Relaxed structures from a DFT study of the gas-phase protolysis Pt(MeCp)(CH3)2(NH2) + NH3 → Pt(MeCp)(CH3)(NH2)2 + CH4

They can include metastable forms and fragments. Learned potentials proposed many of the starting structures.

A free molecule (8 C, 15 H, 1 N and 1 Pt atoms, singlet), relaxed in ωB97X-D3(BJ):
25
pbc="F F F"
Pt 0.155 0.049 0.444
C 1.977 -0.359 1.294
H 2.382 0.522 1.812
H 2.685 -0.662 0.506
H 1.881 -1.177 2.023
C -0.284 0.924 2.241
H 0.431 1.727 2.476
H -1.297 1.355 2.198
H -0.245 0.175 3.047
C -0.557 0.465 -2.827
H -0.013 1.358 -2.471
H -1.502 0.786 -3.289
H 0.056 -0.037 -3.59
C -0.808 -0.438 -1.66
C 0.008 -1.525 -1.247
H 0.874 -1.907 -1.786
C -0.523 -2.048 -0.012
H -0.145 -2.909 0.538
C -1.67 -1.276 0.324
H -2.306 -1.425 1.197
C -1.837 -0.263 -0.677
H -2.634 0.478 -0.718
N 0.922 1.799 -0.191
H 1.918 1.83 0.009
H 0.531 2.558 0.361

A free molecule (7 C, 14 H, 2 N and 1 Pt atoms, singlet), relaxed in ωB97X-D3(BJ):
24
pbc="F F F"
Pt 0.287 0.473 -0.029
C 2.288 0.885 -0.121
H 2.48 1.561 -0.968
H 2.857 -0.047 -0.265
H 2.628 1.365 0.807
C -1.788 -1.975 0.948
H -1.66 -3.064 0.861
H -2.856 -1.755 1.092
H -1.236 -1.621 1.838
C -1.255 -1.272 -0.26
C -0.001 -1.565 -0.912
H 0.642 -2.417 -0.694
C 0.17 -0.622 -1.984
H 1.005 -0.593 -2.684
C -0.913 0.293 -1.94
H -1.059 1.15 -2.595
C -1.799 -0.121 -0.877
H -2.724 0.376 -0.59
N 0.484 0.19 1.951
H 0.569 1.101 2.399
H 1.381 -0.256 2.129
N 0.008 2.446 0.3
H 0.909 2.912 0.373
H -0.417 2.555 1.219
